Computed values

the gas-phase reaction TaF5 + H2O → TaF4(OH) + HF was studied in ωB97M(2)//PBE0-D3(BJ) (remark: not checked against measurements; the saddle lies below the separated products; the barrier from the reactants' complex may be much higher), where its apparent enthalpy barrier of the single step at 298 K, relative to infinitely separated reactants equals 0.7 kJ/mol.
wurtzite-type Zn0.67Mg0.33O containing Y at 4.17% of cation sites and charge-balancing cation vacancies at 2.08% of cation sites (stress-free, one quasi-random Zn29Mg16Y2O48 cell) was studied in hybrid DFT (HSE06) (remark: not checked against measurements), where its longitudinal bulk acoustic wave velocity along the c axis, open circuit equals 6.48 km/s.